Calculated properties

## monoclinic FeMnSi2 (P21, no. 4), (210) slab
r²SCAN results
surface energy σ: 1.91 J/m2

## Ir4Sb9As3 (R3), (10-11) surface
r²SCAN results
surface energy σ: 1.13 J/m2

## rhombohedral PPbTe3 (R-3, no. 148), (0001) slab
r2SCAN+rVV10 results
surface energy σ: 0.13 J/m2

## orthorhombic InNY2 (Cmcm, no. 63), (011) slab
r²SCAN results
surface energy σ: 1.15 J/m2

## triclinic HfLa4N6Nb2O6Ti (P1, no. 1), (010) slab
r²SCAN results
surface energy σ: 1.49 J/m2

## Hf3In2P2 (R-3m), (10-14) surface
r²SCAN results
surface energy σ: 0.70 J/m2

## triclinic BC2ClF12O2 (P1, no. 1), (110) slab
r2SCAN+rVV10 results
surface energy σ: 0.10 J/m2

## orthorhombic B2Mo4Ta5 (Cmmm, no. 65), (151) slab
r²SCAN results
surface energy σ: 3.25 J/m2

## NbZn2Ga (P4/mmm), (110) surface
r²SCAN results
surface energy σ: 1.91 J/m2

## Co4Rh2O9 (P-3c1), (0001) surface, no spin
r²SCAN results
surface energy σ: 2.05 J/m2

## hexagonal B8Hf3Sc (P6/mmm, no. 191), (30-31) slab
r²SCAN results
surface energy σ: 3.39 J/m2

## NaAlSi8(CN2)6N8 (P2), (100) surface
r²SCAN results
remark: may be polar
surface energy σ: 1.38 J/m2